Calculated properties

| Crystal | Symmetry | Functional | Result |
|---|---|---|---|
| lutetium oxyiodide | P4/nmm | r2SCAN+rVV10 | field gradient Vzz (Lu) 21.0 ×10²¹ V/m²; field gradient's asymmetry (Lu) 0.00; quadrupole coupling size (Lu) 1773 MHz; highest NQR line (Lu) 380 MHz; field gradient Vzz (O) 0.57 ×10²¹ V/m²; field gradient's asymmetry (O) 0.00 |
| Mg1 O6 Ta1 V1 | P4$_{2}$nm | r²SCAN | field gradient Vzz (Mg) 0.34 ×10²¹ V/m²; field gradient's asymmetry (Mg) 0.35; quadrupole coupling size (Mg) 1.64 MHz; highest NQR line (Mg) 0.480 MHz; field gradient Vzz (Ta) 5.50 ×10²¹ V/m²; field gradient's asymmetry (Ta) 0.52 |
| Cl6 Cs1 Li1 Pb1 | P312 | r2SCAN+rVV10 | field gradient Vzz (Cs) -7.22 ×10²¹ V/m²; field gradient's asymmetry (Cs) 0.00; quadrupole coupling size (Cs) 0.599 MHz; highest NQR line (Cs) 0.128 MHz; field gradient Vzz (Li) 0.00 ×10²¹ V/m²; field gradient Vzz (Pb) -0.49 ×10²¹ V/m² |
| B6 Fe1 Sc2 | Pbam | r²SCAN | field gradient Vzz (Fe) -3.25 ×10²¹ V/m²; field gradient's asymmetry (Fe) 0.90 |
| Al1 Au8 Cu2 | C2/m | r²SCAN | field gradient Vzz (Cu) -0.55 ×10²¹ V/m²; field gradient's asymmetry (Cu) 0.16; quadrupole coupling size (Cu) 2.91 MHz; highest NQR line (Cu) 1.46 MHz; field gradient Vzz (Al) -1.30 ×10²¹ V/m²; field gradient's asymmetry (Al) 0.82 |
| Br3 Cs8 I5 | R-3m | r2SCAN+rVV10 | field gradient Vzz (Br) 0.65 ×10²¹ V/m²; field gradient's asymmetry (Br) 0.93; quadrupole coupling size (Br) 4.83 MHz; highest NQR line (Br) 2.74 MHz |
| C26H24Cl2CoN8O10S2 | P-1 | r2SCAN+rVV10 | field gradient Vzz (Co) -15.9 ×10²¹ V/m²; field gradient's asymmetry (Co) 0.61; quadrupole coupling size (Co) 161 MHz; highest NQR line (Co) 33.2 MHz; field gradient Vzz (S) 14.9 ×10²¹ V/m²; field gradient's asymmetry (S) 0.48 |
| Ca5 Pd2 Sb1 | I4/mcm | r²SCAN | field gradient Vzz (Pd) -5.85 ×10²¹ V/m²; field gradient's asymmetry (Pd) 0.69; quadrupole coupling size (Pd) 93.3 MHz; highest NQR line (Pd) 26.0 MHz; field gradient Vzz (Sb) 2.76 ×10²¹ V/m²; field gradient's asymmetry (Sb) 0.00 |